Simulation summary

With PBE0-D3(BJ)/SMD//B3LYP-D4 with no outer waters, we obtain for the aqueous conversion of [Si(C3H2O4)2(OH)2]²⁻ (octahedral, singlet, ligand bound by 4 carboxyl O) to [Si(C3H2O4)(C3H3O4)(OH)3]²⁻ (trigonal bipyramidal, singlet, ligand bound by 2 carboxyl O, protonated at carboxyl O) (balanced by liquid water; ligand, in any protonation state: malonate) (remark: not checked against measurements) a change in standard Gibbs free energy at 25 °C of 11.1 kJ mol⁻¹.

With ωB97M-V/SMD//B3LYP-D4 with no outer waters, we obtain for the aqueous conversion of [Mo(C6H4O2)(OH)2(H2O)2] (distorted octahedral, triplet, ligand bound by 2 phenolic O) to [MoO(C6H4O2)(H2O)2] (square pyramidal, singlet, ligand bound by 2 phenolic O) (balanced by liquid water; ligand, in any protonation state: catecholate) (remark: not checked against measurements) a change in standard Gibbs free energy at 25 °C of 8.8 kJ mol⁻¹.

With ωB97M-V/SMD//B3LYP-D4 with 12 explicit outer waters and a learned potential's vibrations, we obtain for the aqueous conversion of [Sr(C6H6O7)(H2O)6] (square antiprismatic, singlet, ligand bound by 2 carboxyl O, protonated at alcohol O and carboxyl O) to [Sr(C6H6O7)(H2O)7] (square antiprismatic, singlet, ligand bound by 1 carboxyl O, protonated at alcohol O and carboxyl O) (balanced by liquid water; ligand, in any protonation state: citrate) (remark: not checked against measurements; unsure by about 10 kJ/mol) a change in standard Gibbs free energy at 25 °C of 7.0 kJ mol⁻¹.

Calculations on the aqueous conversion of [MoO2(C3H2O4)(C3H3O4)(H2O)]⁻ (distorted octahedral, singlet, ligand bound by 3 carboxyl O, protonated at carboxyl O) to [MoO2(C3H2O4)(C3H3O4)]⁻ (octahedral, singlet, ligand bound by 4 carboxyl O, protonated at carboxyl O) (balanced by liquid water; ligand, in any protonation state: malonate) with PBE0-D3(BJ)/SMD//B3LYP-D4 with no outer waters (remark: not checked against measurements) yield a change in standard Gibbs free energy at 25 °C of -2.0 kJ mol⁻¹.

Calculations on the aqueous conversion of [Pb(C4H5O6)(H2O)4]⁺ (roughly square pyramidal, singlet, ligand bound by 1 carboxyl O, protonated at alcohol O ×2 and carboxyl O) to [Pb(C4H5O6)(H2O)3]⁺ (seesaw, singlet, ligand bound by 1 carboxyl O, protonated at alcohol O ×2 and carboxyl O) (balanced by liquid water; ligand, in any protonation state: L-tartrate) with LC-ωPBE-D3(BJ)/SMD//B3LYP-D4 with no outer waters (remark: not checked against measurements) yield a change in standard Gibbs free energy at 25 °C of -1.4 kJ mol⁻¹.

With ωB97M-V/SMD//B3LYP-D4 with 12 explicit outer waters and a learned potential's vibrations, we obtain for the aqueous conversion of [Ag(NO3)2(H2O)2]⁻ (tetrahedral, singlet, ligand bound by 2 O) to [Ag(NO3)2(H2O)]⁻ (square pyramidal, singlet, ligand bound by 4 O) (balanced by liquid water; ligand, in any protonation state: nitrate) (remark: not checked against measurements; unsure by about 10 kJ/mol) a change in standard Gibbs free energy at 25 °C of 6.0 kJ mol⁻¹.

With r²SCAN-D4/SMD//B3LYP-D4 with no outer waters, we obtain for the aqueous conversion of [Cr(C2H6NO)(H2O)4]²⁺ (octahedral, quartet, ligand bound by 1 alcohol O and 1 amine N) to [Cr(C2H7NO)(OH)(H2O)4]²⁺ (octahedral, quartet, ligand bound by 1 alcohol O, protonated at amine N) (balanced by liquid water; ligand, in any protonation state: ethanolamine) (remark: not checked against measurements) a change in standard Gibbs free energy at 25 °C of 4.5 kJ mol⁻¹.

Calculations on the aqueous conversion of [RuO(C2O4)(H2O)3] (octahedral, triplet, ligand bound by 2 carboxyl O) to [Ru(C2O4)(OH)2(H2O)] (trigonal bipyramidal, singlet, ligand bound by 2 carboxyl O) (balanced by liquid water; ligand, in any protonation state: oxalate) with r²SCAN-D4/SMD//B3LYP-D4 with no outer waters (remark: not checked against measurements) yield a change in standard Gibbs free energy at 25 °C of 31.8 kJ mol⁻¹.

Calculations on the aqueous conversion of [LaCl2(OH)(H2O)4] (distorted pentagonal bipyramidal, singlet) to [LaCl2(OH)(H2O)5] (dodecahedral, singlet) (balanced with H2O(l)) with LC-ωPBE-D3(BJ)/SMD//B3LYP-D4 with no outer waters (remark: not checked against measurements) yield a change in standard Gibbs free energy at 25 °C of 10.1 kJ mol⁻¹.

Calculations on the aqueous conversion of [Pd(CH2N5)(CH3N5)(OH)(H2O)] (square planar, singlet, ligand bound by 2 ring N, protonated at ring N) to [Pd(CH2N5)2(H2O)2] (square planar, singlet, ligand bound by 2 ring N) (balanced by liquid water; ligand, in any protonation state: 5-aminotetrazolate) with LC-ωPBE-D3(BJ)/SMD//B3LYP-D4 with no outer waters (remark: not checked against measurements) yield a change in standard Gibbs free energy at 25 °C of 5.8 kJ mol⁻¹.

Calculations on the aqueous conversion of [TiO(C6H5NO2)(H2O)4]²⁺ (distorted octahedral, singlet, ligand bound by 1 carboxyl O, protonated at ring N) to [Ti(C6H5NO2)(OH)2(H2O)3]²⁺ (octahedral, singlet, ligand bound by 1 carboxyl O, protonated at ring N) (balanced by liquid water; ligand, in any protonation state: picolinate) with PBE0-D3(BJ)/SMD//B3LYP-D4 with no outer waters (remark: not checked against measurements) yield a change in standard Gibbs free energy at 25 °C of -1.6 kJ mol⁻¹.

With r²SCAN-D4/SMD//B3LYP-D4 with no outer waters, we obtain for the aqueous conversion of [Fe(C6H5O2)(H2O)4]⁺ (octahedral, quintet, ligand bound by 1 phenolic O and 1 phenolic OH, protonated at coordinated phenolic O) to [Fe(C6H5O2)(H2O)3]⁺ (trigonal bipyramidal, quintet, ligand bound by 1 phenolic O and 1 phenolic OH, protonated at coordinated phenolic O) (balanced by liquid water; ligand, in any protonation state: catecholate) (remark: not checked against measurements) a change in standard Gibbs free energy at 25 °C of 13.2 kJ mol⁻¹.

Calculations on the aqueous conversion of [As(C3H2O4)(OH)2]⁻ (seesaw, singlet, ligand bound by 2 carboxyl O) to [As(C3H2O4)(OH)2]⁻ (trigonal pyramidal, singlet, ligand bound by 1 carboxyl O) (ligand, in any protonation state: malonate) with PBE0-D3(BJ)/SMD//B3LYP-D4 with no outer waters (remark: not checked against measurements) yield a change in standard Gibbs free energy at 25 °C of 5.2 kJ mol⁻¹.

With ωB97M-V/SMD//B3LYP-D4 with no outer waters, we obtain for the aqueous conversion of [Ba(C6H6O7)(H2O)8] (distorted bicapped square antiprismatic, singlet, ligand bound by 1 alcohol OH and 1 carboxyl O, protonated at carboxyl O and coordinated alcohol O) to [Ba(C6H6O7)(H2O)7] (capped square antiprismatic, singlet, ligand bound by 2 carboxyl O, protonated at alcohol O and carboxyl O) (balanced by liquid water; ligand, in any protonation state: citrate) (remark: not checked against measurements) a change in standard Gibbs free energy at 25 °C of -19.9 kJ mol⁻¹.

With r²SCAN-D4/SMD//B3LYP-D4 with no outer waters, we obtain for the aqueous conversion of [Sr(SO4)(OH)(H2O)5]⁻ (capped trigonal prismatic, singlet, ligand bound by 1 sulfuryl O) to [Sr(SO4)(OH)(H2O)3]⁻ (trigonal prismatic, singlet, ligand bound by 2 sulfuryl O) (balanced by liquid water; ligand, in any protonation state: sulfate) (remark: not checked against measurements) a change in standard Gibbs free energy at 25 °C of 12.5 kJ mol⁻¹.

With r²SCAN-D4/SMD//B3LYP-D4 with no outer waters, we obtain for the aqueous conversion of [VO(H3SiO4)2(H2O)3]⁺ (distorted octahedral, singlet, ligand bound by 2 O, protonated at O ×6) to [VO(H3SiO4)2(H2O)2]⁺ (square pyramidal, singlet, ligand bound by 2 O, protonated at O ×6) (balanced by liquid water; ligand, in any protonation state: silicate) (remark: not checked against measurements) a change in standard Gibbs free energy at 25 °C of 16.4 kJ mol⁻¹.

Calculations on the aqueous conversion of [Hg(C2O4)2(H2O)2]²⁻ (distorted square pyramidal, singlet, ligand bound by 3 carboxyl O) to [Hg(C2O4)2(H2O)]²⁻ (square pyramidal, singlet, ligand bound by 4 carboxyl O) (balanced by liquid water; ligand, in any protonation state: oxalate) with ωB97M-V/SMD//B3LYP-D4 with no outer waters (remark: not checked against measurements) yield a change in standard Gibbs free energy at 25 °C of -17.7 kJ mol⁻¹.